atomic F adsorbed on fluorinated anatase TiO2(101), with 5.2 terminal F and 5.2 bridging F per nm², surface coverage 0.86 /nm² | HSE06-D3//r2SCAN+rVV10 (remark: not checked against measurements) | adsorption energy (negative if bound) -0.30 eV | adsorption energy (against half a free F2 molecule) 0.47 eV
ZrCl4 on the Si(100)-(2×1):Cl surface, one Cl on every dimer atom, intact molecule, surface coverage 0.85 nm^-2 | rev-vdW-DF2//r2SCAN+rVV10 (remark: not checked against measurements) | adsorption energy (negative if bound) -0.30 eV
NH3 on the (111) surface of nickel | optB88-vdW//rev-vdW-DF2 (remark: the same calculation in rev-vdW-DF2 missed its lab check) | adsorption energy (negative if bound) -0.99 eV
SiMe4 adsorbed on bare β-Ga2O3(010), coverage 0.73 per nm², intact | ωB97M-V//r2SCAN+rVV10 (remark: not checked against measurements; the surface is metastable, as it has a lower form) | adsorption energy (negative if bound) -0.89 eV
O-precovered (14.5 atoms/nm²) Si termination of tetragonal MoSi2(112) with one Cl adatom added, slab cell with a surface area of 1.24 nm² | RPBE//rev-vdW-DF2 (remark: the same calculation in rev-vdW-DF2 missed its lab check on clean surfaces; the surface itself rearranges; the layer rearranges into a higher form than its reference, and a lower one may exist; the layer has a lower arrangement that the search missed; may include a further rebuilding of the surface) | adsorption energy (negative if bound) -2.88 eV | change in adsorption energy from the clean surface (positive if weaker) 0.57 eV
Hacac adsorbed on Rh(211), Hacac: acetylacetone (enol) | rev-vdW-DF2 (remark: this method missed its lab check) | adsorption energy (negative if bound) -2.00 eV | formation energy (against CH4(g), H2O(g) and H2(g)) 3.29 eV
Al(C2H5)2(CH3) adsorbed on Al-terminated Al3Ti(110) | optB88-vdW//rev-vdW-DF2 (remark: the same calculation in rev-vdW-DF2 missed its lab check; some starts fell apart, so it may be short-lived) | adsorption energy (negative if bound) -1.05 eV | formation energy (against Al(s), CH4(g) and H2(g)) 2.36 eV
CO adsorbed on Si0.5Ge0.5(100)-(2×1), with one H on each dimer atom, coverage 0.82 per nm², intact | rev-vdW-DF2//r2SCAN+rVV10 (remark: not checked against measurements; one random arrangement of the alloy; at best metastable, as a reacted form is lower in r2SCAN+rVV10) | adsorption energy (negative if bound) -0.14 eV
O-precovered Mo(321) (10.8 O per nm²) with adsorbed MoCl5, slab cell with a surface area of 1.11 nm² | optB88-vdW//rev-vdW-DF2 (remark: the same calculation in rev-vdW-DF2 missed its lab check on clean surfaces; the layer rearranges into a higher form than its reference, and a lower one may exist; an adsorbed state may be short-lived; it may split as it lands) | adsorption energy (negative if bound) -3.21 eV | change in adsorption energy from the clean surface (positive if weaker) 3.69 eV
Hf(NMe2)4 adsorbed on AlN(0001), with NH2 on three in four of the top Al atoms and NH3 on the rest, intact molecule, surface coverage 1.00 nm^-2 | ωB97M-V//r2SCAN+rVV10 (remark: not checked against measurements; the slab has an unscreened polarization field) | adsorption energy (negative if bound) -0.86 eV
AlEt3 adsorbed on β-Si3N4(0001) with 6.0 F and 6.0 NH per nm², coverage 0.67 per nm², intact | rev-vdW-DF2//r2SCAN+rVV10 (remark: not checked against measurements; counts from the monomer, though the vapour can be largely dimers; at best metastable, as a reacted form is lower in r2SCAN+rVV10) | adsorption energy (negative if bound) -0.71 eV
LaCp3 adsorbed on hydroxylated α-Al2O3(0001), with 15.3 bridging OH per nm², intact molecule, surface coverage 0.73 nm^-2 | HSE06-D3//r2SCAN+rVV10 (remark: not checked against measurements) | adsorption energy (negative if bound) -1.40 eV
Ir(MeCp)(cod) adsorbed on Ir(111), cod: 1,5-cyclooctadiene | r2SCAN+rVV10//rev-vdW-DF2 (remark: the same calculation in rev-vdW-DF2 missed its lab check) | adsorption energy (negative if bound) -1.65 eV | formation energy (against Ir(s), CH4(g) and H2(g)) 14.94 eV
AlFI2 on Al/Ir-terminated IrAl(110) | optB88-vdW//rev-vdW-DF2 (remark: the same calculation in rev-vdW-DF2 missed its lab check; some starts fell apart, so it may be short-lived) | adsorption energy (negative if bound) -3.09 eV | formation energy (against Al(s), HF(g), HI(g) and H2(g)) -6.40 eV
MeOH adsorbed on a free monolayer of WSe2, intact molecule, surface coverage 0.66 nm^-2 | HSE06-D3//r2SCAN+rVV10 (remark: not checked against measurements) | adsorption energy (negative if bound) -0.28 eV
NH3 on the (110) surface of tungsten | rev-vdW-DF2 (remark: this method missed its lab check) | adsorption energy (negative if bound) -1.21 eV
ZrCl4 adsorbed on fluorinated monoclinic HfO2(-111), with 18.3 F per nm², coverage 0.76 per nm², intact | HSE06-D3//r2SCAN+rVV10 (remark: not checked against measurements; partly dissociated, with a bond stretched by over 18%; the surface is metastable, as it has a lower form) | adsorption energy (negative if bound) -1.03 eV
TiBr4 on trimethylsilylated α-cristobalite SiO2(101) (2.4 OSiMe3 and 2.4 OH per nm²), intact molecule, surface coverage 0.61 nm^-2 | ωB97M-V//r2SCAN+rVV10 (remark: not checked against measurements; distant slab atoms move, so it may depend on the cell's size; one of several forms of this termination) | adsorption energy (negative if bound) -0.73 eV
BF3 adsorbed on bare Cu(111), coverage 1.14 per nm², intact | vdW-DF2 (remark: the same calculation in r2SCAN+rVV10 missed its lab check) | adsorption energy (negative if bound) -0.18 eV
cyclo[C(CH2CH3)CH2CH2CH2CH] on Ni-terminated δ-Ni2Si(100) (axes b < a < c) | RPBE//rev-vdW-DF2 (remark: the same calculation in rev-vdW-DF2 missed its lab check) | adsorption energy (negative if bound) -0.18 eV | formation energy (against CH4(g) and H2(g)) 6.61 eV
adsorbed SiH4 on Ge(111):Cl with every surface Ge site bearing one Cl, intact molecule, surface coverage 0.80 nm^-2 | ωB97M-V//r2SCAN+rVV10 (remark: not checked against measurements) | adsorption energy (negative if bound) -0.15 eV
SiCl4 on non-hydrogen-terminated diamond(100)(2×1) with symmetric dimer rows, intact molecule, surface coverage 0.99 nm^-2 | RPA@PBEsol//r2SCAN+rVV10 (remark: not checked against measurements; at best metastable, as a reacted form is lower in r2SCAN+rVV10) | adsorption energy (negative if bound) -0.30 eV
H2O adsorbed on hydroxylated bixbyite In2O3(111), with 3.4 bridging OH per nm², coverage 0.56 per nm², intact | HSE06-D3//r2SCAN+rVV10 (remark: not checked against measurements) | adsorption energy (negative if bound) -1.07 eV
Zr(NMe2)4 adsorbed on bare Ru(0001), intact molecule, surface coverage 0.99 nm^-2 | r2SCAN+rVV10 (remark: this method missed its lab check) | adsorption energy (negative if bound) -4.10 eV